{"compound": "interstitial H in non-crystalline In-Ga oxide of metal ratio In:Ga = 1:5", "system": "hydroxyl on Ga and In (O–metal distances 1.86 and 2.11 Å in that order), charge -1, closest O to H outside the hydroxyl at 2.83 Å", "method": "r2SCAN", "remark": "a learned potential made the glass; this method's wavenumbers just missed their lab check", "O-H stretching mode frequency (harmonic) [cm⁻¹]": 2965, "O-H bond length [Å]": 1.001, "Bader charge of the hydrogen atom [e]": 0.52}
{"compound": "Si at the coincidence interface between Ru(0001) and bcc Ta(110)", "system": "area per solute 0.76 nm², surface cell ratio 6:5, relative rotation 19.5°, residual Ta strain 0.2% / -1.8%", "method": "r2SCAN", "remark": "not checked against measurements; an idealized interface, with no sites tried inside the Ta; the conductor would break within itself first", "fracture-surface segregation energy of a solute in Ru, from a bulk substitutional site to the Ru fracture surface, negative if bound [eV]": -1.17}
{"compound": "Al7GaN8", "space_group": "Cm", "system": "interstitial Mo, ordered phase of the alloy", "method": "G0W0 from r²SCAN + r²SCAN relaxation energies", "remark": "a lower state may be missing; less sure for a partly filled d or f shell; the host's gap may be too narrow; not converged with the cell's size; not checked against measurements", "(+/0) donor level above the valence band [eV]": 3.91}
{"compound": "gas-phase dissociative electron attachment e⁻ + CH3C≡CH → CH2C≡CH + H⁻", "system": "parent molecule: propyne", "method": "CCSD(T)//ωB97X-D3(BJ)", "remark": "not checked against measurements", "thermochemical threshold Eth(0 K) [eV]": 3.17}
{"compound": "indium gallium zinc oxide", "space_group": "R3m", "system": "substitutional Ti on the In site, modeled as ordered, charge state q = +1", "method": "HSE06", "remark": "its small supercell probably lowers the symmetry", "on-site force constant of Ti along the softest direction [eV/Å²]": 11.4, "intermediate principal on-site spring constant k_mid of titanium [eV/Å²]": 18.1, "on-site force constant of Ti along the stiffest direction [eV/Å²]": 18.1}
{"compound": "gaseous TaCl5(AsH3)", "system": "name: (arsine)pentachlorotantalum", "method": "binary-encounter-Bethe (BEB) theory on Hartree-Fock orbitals with an ωB97M-V threshold", "remark": "not checked against measurements; Hartree-Fock's electronic state may differ from DFT's", "total ionisation cross section σ_ion for 12 eV electrons [Å²]": 0.262, "total ionisation cross section σ_ion for 15 eV electrons [Å²]": 2.35, "total ionisation cross section σ_ion for 20 eV electrons [Å²]": 8.28, "total ionisation cross section σ_ion for 30 eV electrons [Å²]": 16.0, "total ionisation cross section σ_ion for 50 eV electrons [Å²]": 22.1, "total ionisation cross section σ_ion for 70 eV electrons [Å²]": 23.2}
{"compound": "surface reaction SiN(CH3)2* + H* → HN(CH3)2* + Si* on the Si-terminated Mo3Si(110) surface", "method": "RPBE//rev-vdW-DF2", "barrier height from the separately adsorbed reactants [eV]": 1.21}
{"compound": "SiH2Cl(ads) → SiHCl(ads) + H(ads) on the Mo(111) surface", "method": "rev-vdW-DF2", "remark": "this method missed its lab check; only an estimate, as no saddle converged; a reactant or product has no intact minimum; further bonds break past the saddle", "transition-state energy relative to the adsorbed reactant [eV]": 0.22}
{"compound": "the (32-52) twin boundary in hcp Zr", "method": "RPBE", "remark": "the same calculation in r2SCAN missed its lab check; a lower structure may exist; may depend on the cell's size", "grain-boundary energy, γGB [J/m²]": 0.578}
{"compound": "amorphous HfO2 with 6.7 OH per nm²", "system": "reaction O-H* + HfCl4 → O-HfCl3* + HCl at a full inhibitor layer of aniline (bound by aniline + OH* → C6H6N* + H2O; 4.2 per nm²), less one molecule per cell,, 1.19 nm² cell", "method": "HSE06-D3(BJ)//r²SCAN+rVV10", "remark": "not checked against measurements; from a constrained structure, not a true saddle; one patch of a glass that a learned potential made; the top may be a constrained point on the way into the layer", "apparent barrier (transition state vs. separated reactants) [eV]": -0.61, "change in transition-state energy due to the inhibitor (inhibited − uninhibited, most favorable site on each) [eV]": 1.15}
{"compound": "gaseous IrCp(PF3)", "system": "name: (cyclopentadienyl)(trifluorophosphine)iridium", "method": "ωB97X-D3(BJ)", "remark": "a ground state's spin is unsure", "Hirshfeld charge on Ir [e]": -0.03, "Hirshfeld charge on the Cp ligand [e]": 0.05, "PF3 Hirshfeld charge [e]": -0.03, "Hirshfeld Nα − Nβ for the Ir atom": 1.47, "Hirshfeld spin on Cp": 0.38, "Hirshfeld spin population on the trifluorophosphine ligand": 0.15}
{"compound": "ZnO (wurtzite, P6_3mc)", "system": "(0001) epitaxial film, in-plane biaxial strain 0%", "method": "r2SCAN", "remark": "the same calculation in HSE06 missed its lab check", "calculated energy band gap [eV]": 1.26}